With r²SCAN, we obtain for Zr5C4N in R-3m a critical temperature for superconductivity with Coulomb parameter μ* = 0.10 of 1.1 K and a critical temperature for superconductivity with Coulomb parameter μ* = 0.16 of 0.00 K.
With r²SCAN, we obtain for Y2Sc2O in P4/mmm, tetragonal a critical temperature for superconductivity with Coulomb parameter μ* = 0.10 of 2.5 K and a critical temperature for superconductivity with Coulomb parameter μ* = 0.16 of 0.93 K.